Calculated properties

## Mg replacing Co at the coincident-site interface formed by Si-terminated CoSi2(111) and β-Si3N4(0001), interfacial solute density of one atom per 0.49 nm², 4:1 surface cells in coincidence at 0°, Si3N4 side strained by -1.2% and -1.2%
r2SCAN results
remark: this method missed its lab check; an idealized interface, with no sites tried inside the Si3N4; depends on the coverage, as the cell is narrow; the fracture surfaces are metastable; includes a transfer of charge that parted faces wouldn't have
Rice-Wang change in work of separation per solute atom, solute on the Si3N4 fracture surface (negative if embrittling): -1.17 eV
segregation-induced change in W_sep per unit area (solute staying on the Si3N4 fracture surface): -0.38 J/m2

## amorphous 10:1:1 indium-gallium-zinc oxide, O atom (neighbours Ga at 1.91 Å (which has 5 O), Zn at 2.05 Å (5 O), In at 2.31 Å (6 O), In at 2.57 Å (6 O)), 1 eV broadening applied, energies calibrated with the experimental ZnO peak, for defect-free quenched realization 7 after reorganising to a lower-energy structure
r2SCAN with half a core hole results
remark: not checked against measurements; a learned potential made the glass
X-ray absorption cross-section σ at O K-edge peak 1 of 4: 1.40 Mb
O K-edge absorption cross section at the 2nd of 4 peaks: 1.01 Mb
σ_peak (O K-edge XAS, peak 3 of 4): 0.66 Mb
peak absorption cross section σ_peak at the oxygen K edge (4th peak out of 4): 0.48 Mb

## fivefold-coordinated site on ScF3(100), ligand transfer F* + SiCl(CH3)3 → Cl* + SiF(CH3)3, which hands Cl to a top Sc atom (originally bonded to 5 F), 1.62 nm² surface cell
HSE06-D3(BJ)//r2SCAN+rVV10 results
remark: not checked against measurements
adsorption energy of the unreacted molecule (negative = exothermic): -1.07 eV
ΔE_rxn (separated reactants → separated products): -0.26 eV
reaction energy from the separated reactants to the adsorbed products, before desorption: -1.19 eV
ΔE_des of the gaseous product: 0.93 eV

## intermediate of the gas-phase silylation Rh(acac)(cod) + SiHCl3 → Rh(SiCl3)(cod) + Hacac, singlet, whose only reacting bonds are the old Rh-O and the new Rh-Si; Hacac: acetylacetone (enol), acac: acetylacetonate, cod: 1,5-cyclooctadiene
ωB97X-D3(BJ) results
d(Rh–O) for the bond broken by the reaction: 2.03 angstrom
Rh-O Mayer bond order (bond broken by the reaction): 0.76
d(H–Si) for the bond broken by the reaction: 2.28 angstrom
H-Si Mayer bond order (bond broken by the reaction): 0.14
distance between the Rh and Si atoms that become bonded in the reaction: 2.29 angstrom
MBO of the Rh–Si bond that forms in the reaction: 0.97

## isolated slab of 6 cation layers cleaved from bulk Fm-3m fluorite CeO2 parallel to (111), 1×2 cell, bare, 1 Zr_Ce per 102 Å² cell, dopants in the second cation layer
one-shot HSE06 on r2SCAN+rVV10 orbitals and geometries results
remark: the same calculation in r2SCAN+rVV10 missed its lab check
segregation energy from the film's middle (negative if favorable): -0.039 eV per Zr

## gaseous (SiF3)2O, name: hexafluorodisiloxane
binary-encounter-Bethe (BEB) theory on G0W0 levels//ωB97X-D3(BJ) results
remark: not checked against measurements
electron kinetic energy at the ionisation cross-section peak (E_peak): 116 eV

## amorphous Si3N4 surface terminated with 4.3 NH2 and 4.3 NH groups per nm², band of the antisymmetric N-H stretch of NH2 bonded to Si (the lower in wavenumber of 2 such; one mode per cell) at the reacting site before the step N-H* + Hf(NMe2)4 → N-Hf(NMe2)3* + HNMe2, cell area 1.2 nm²
rev-vdW-DF2 results
remark: not checked against measurements; one small patch, and a learned potential made the glass
infrared band strength per cell for out-of-plane polarisation: 2.5 km/mol

## ligand redistribution between SiH2(CH3)2 and SiH4 in the gas phase, giving 2 SiH3CH3
PW6B95-D3(BJ)//ωB97X-D3(BJ) results
remark: not checked against measurements
ΔHr(T = 298 K): 1.9 kJ mol⁻¹

## rhodium aluminide (RhAl) (space group Pm-3m), Ti incorporated on the Al sublattice (TiAl)
r2SCAN results
q_Bader(Ti): 1.53 e
magnetic moment on the Ti atom: 0 μ_B
defect relaxation volume: 3.4 Å3
closest Ti-Rh contact: 2.59 angstrom
closest Ti-Al contact: 2.99 angstrom

## Si(100)-(2×1):Br with one Br on each dimer atom, etch step (*Si)2SiBr2 + Cl(g) → (*Si)SiBr2Cl + *Si• (Cl• breaking the Si-Si back bond; once the site has reacted with 1 Br2), 1.18 nm² surface cell
HSE06-D3(BJ)//r2SCAN+rVV10 with a ωB97M-V cluster correction results
remark: not checked against measurements; includes the strain of a crowded layer; one ligand starts as a bridge to another atom; other bonds change too; without the halogen atom's spin-orbit coupling
ΔE from the separated reactants to the product: -2.25 eV

## gas-phase dissociative electron attachment e⁻ + Sn(hmds)(OH) → Sn(OH) + hmds⁻, hmds: bis(trimethylsilyl)amido
B2GP-PLYP-D3(BJ)//ωB97X-D3(BJ) results
remark: not checked against measurements
thermochemical reaction threshold ΔE(0 K): 1.09 eV

## monoclinic hafnia, Sc–In defect pair (ScHf–InHf), charge -1, spin 1/2, about C1 symmetry, nucleus: O with 2 Hf at 2.05 to 2.07 Å and 1 Sc at 2.15 Å, 2.4 Å from the atom with the most spin
HSE06 results
remark: a lower, rearranged state exists
¹⁷O principal hyperfine coupling constant (smallest in magnitude): -5.26 MHz
intermediate-magnitude principal value of the ¹⁷O hyperfine tensor: -6.18 MHz
oxygen-17 hyperfine interaction tensor eigenvalue farthest from zero: -110 MHz
core correction A1c to the ¹⁷O Fermi-contact hyperfine coupling: 29.5 MHz

## interstitial F near the interface of amorphous HfO2 on amorphous InGaZn4O7, 4.6 Å into the amorphous HfO2 from interface 1, bonded to 2 Hf at charge +1, bonded to 3 Hf at charge -1
TASK results
remark: one site in one model; a metastable level in HSE06; includes a wider rearrangement of the stack; the same calculation in HSE06 missed its lab check
0/-1 CTL referenced to the VBM of amorphous InGaZn4O7: 0.54 eV

## adsorbate-free Ru(0001), band of the antisymmetric N-C stretch of CH3 bonded to N (mixed with the rock of CH3 bonded to N; one mode per cell) at the reacting site before the step SiMe3* → SiMe2* + Me* (earlier: SiMe3(NMe2) dissociates at its bond to NMe2), cell area 1.0 nm²
PBEsol results
remark: such values missed their lab check in r2SCAN+rVV10
harmonic frequency: 1132 cm⁻¹

## amorphous 1:2:1 indium-gallium-zinc oxide, O atom (bonded to 2 Ga and 1 Zn; to 1 In, 2 Ga and 1 Zn without the defect; 2.82 Å from the defect) at an O vacancy holding one H (charge +1; as H on metal; the missing O was bonded to 1 In and 2 Ga; nearest metals Ga at 1.8 Å, Ga at 2.2 Å, In at 3.3 Å, In at 3.4 Å and Ga at 3.5 Å)
r2SCAN results
remark: such values missed their lab check; a learned potential made the glass
C_Q(¹⁷O): 3.52 MHz
asymmetry ηQ of the quadrupole coupling tensor: 0.20

## 4H-silicon carbide (space group P63mc), S–C defect pair (SC–CSi), energetically preferred configuration in each charge state
r2SCAN results
remark: not checked against measurements
minimum eigenvalue of the elastic dipole tensor P(q = +1), electron chemical potential at the VBM (positive for a defect that expands the host): -5.8 eV
P2 (principal elastic dipole components ordered P1 ≤ P2 ≤ P3, positive = expansive), q = +1, EF = E_VBM: -0.4 eV
largest principal value of the elastic dipole tensor in charge state +1 with the Fermi level at the VBM (positive for lattice expansion): 15.1 eV

## sapphire (aluminum oxide), Zr–Zn defect pair (ZrAl–ZnAl), energetically preferred configuration in each charge state
DD-r2SCAN results
remark: the supercell may bias an open shell's anisotropy; not checked against measurements
biaxial strain coefficient of the formation energy ((001) plane, tensile strain positive) in charge state +1, Fermi energy at the valence-band maximum: -399 meV/%
strain sensitivity of the defect formation energy under [100] uniaxial tensile stress, signed minimum over orientations (q = +1, Fermi level at VBM): -151 meV/%
strain coefficient of the formation energy (tension positive) for uniaxial loading along [100] with free lateral relaxation, most positive over orientations, charge +1, Fermi level at EV: -131 meV/%

## methyl-terminated OSG (SiCOH) with Me/Si ≈ 0.33 (Si30C10O55H30 cell), reaction Si-O + HBr → Si-Br + H-O of one molecule with one Si-O bond, one site picked for a low-lying TS, d(Si–O) = 1.65 Å, ∠Si–O–Si = 122°, attacked Si bound to 3 O + 1 C, leaving O to 2 Si
PBE0-D3(BJ) on r2SCAN+rVV10 geometries results
remark: the glass is a bond-switching model
theoretical HOMO–LUMO gap at Γ of the initial molecule-free cell: 8.08 eV
theoretical Eg(Γ) of the cell in the reactant complex: 7.44 eV
theoretical zone-center band gap of the transition-state supercell: 6.97 eV
theoretical zone-center band gap of the reacted supercell: 8.01 eV

## 8-formula-unit CaTiO3 perovskite supercell with 2 Sr substituted for Ca and 2 Zr for Ti, one SQS supercell, zero stress, Cc symmetry, apc ≤ bpc ≤ cpc
PBEsol on r2SCAN+rVV10 geometries results
remark: not checked against measurements
average titanium Born charge along a: 6.35 e
mean titanium dynamical effective charge along the b axis: 6.35 e
average Born effective charge of Ti along the c axis: 5.55 e
average zirconium Born charge along a: 6.35 e
mean zirconium dynamical effective charge along the b axis: 6.35 e
average Born effective charge of Zr along the c axis: 5.87 e

## gas-phase dissociative electron attachment e⁻ + VEt3(OH) → VEt3⁻ (rearranged) + OH
ωB97M-V//ωB97X-D3(BJ) results
remark: not checked against measurements
thermochemical reaction threshold ΔE(0 K): 3.39 eV

## La-doped antipolar orthorhombic Pbca ZrO2 with 6.25% La on the cation sites and 1.56% charge-compensating O vacancies on the O sites, coherent with the (001) plane of the polar phase at +3% biaxial strain, in its own most stable orientation, one SQS supercell (Zr30La2O63)
r2SCAN+rVV10 results
average AIM (Bader) charge of La: 2.15 e
average AIM (Bader) charge of Zr: 2.68 e
average AIM (Bader) charge of O: -1.34 e

## dissociation of adsorbed CH3CH2OH into adsorbed CH2CH2OH and H on Rh(111) with 1.9 preadsorbed Cp ligands per nm², surface cell area 1.57 nm²
harmonic transition-state theory on RPBE//rev-vdW-DF2 results
remark: any barrier to entering the layer is left out
log10 of the reactive sticking coefficient at 300 °C, neglecting site blocking by the layer: -14.7

## AlN(0001) with 3/4 ML of F (1 ML = one per top-layer Al atom), surface Al atom (bonded to 3 N; 2.0 Å below the adsorbate-free surface's top heavy atom) beside intact adsorbed MoO2Cl2, areal coverage of 1.00 per square nanometer
r2SCAN ΔSCF on r2SCAN+rVV10 geometries results
remark: its lab check passed, but had no case like this; the slab has an unscreened polarization field; the slab's own field lowers the top's lines by roughly 0.55 eV against the substrate's; its calibration, in a metal, may not carry over; a bond of the surface opens
binding energy Eb of the aluminum 2p3/2 level with respect to the vacuum level of the surface without adsorbates (calibrated to one measured line): 80.74 eV

## amorphous 1:4:1 indium-gallium-zinc oxide, O atom (neighbours Ga at 1.84 Å (which has 4 O), Zn at 1.99 Å (4 O), In at 2.11 Å (6 O); 2.58 Å from the defect) at an O vacancy (charge 0; the missing O was bonded to 2 Ga and 1 Zn; nearest metals Ga at 1.5 Å, Ga at 1.6 Å, Zn at 2.2 Å, Zn at 3.6 Å and Zn at 3.6 Å), 1 eV smearing, energy calibration from the experimental ZnO peak position
r2SCAN with half a core hole results
remark: not checked against measurements; a learned potential made the glass
X-ray absorption cross-section σ at O K-edge peak 1 of 3: 1.09 Mb
O K-edge absorption cross section at the 2nd of 3 peaks: 1.01 Mb
σ_peak (O K-edge XAS, peak 3 of 3): 0.52 Mb